Computed values

BaH$_{2}$S$_{4}$ in P2$_{1}$, monoclinic by rev-vdW-DF2 -> enthalpy of formation -0.71 eV atom⁻¹
CaO$_{2}$ in Pa$\bar{3}$, cubic by GW (G₀W₀@r2SCAN) -> calculated band gap 7.05 eV
RhPt5Ge2 in Cm by r²SCAN -> density 16.84 g/cm3, energy above the convex hull of competing phases 25 meV per atom, electronic DOS g(E$_{F}$) 0.69 per eV per atom
Sr$_{3}$Te$_{2}$Br$_{2}$ in R$\bar{3}$m, rhombohedral by HSE -> calculated lowest direct bandgap 3.69 eV